When the bond scission of adsorbed HN(CH3)2 that gives N(CH3)2* and H* on molybdenum (110) is calculated with optB88-vdW//rev-vdW-DF2 (remark: the same calculation in rev-vdW-DF2 missed its lab check), the activation barrier from the adsorbed reactant is 0.89 eV and the energy of the transition state relative to the gas-phase reactant is -0.46 eV.
We ran RPBE//rev-vdW-DF2 on SiICH3(ads) → SiCH3(ads) + I(ads) on Si-terminated Mo3Si(110) and found that its activation barrier from the adsorbed reactant is 0.08 eV.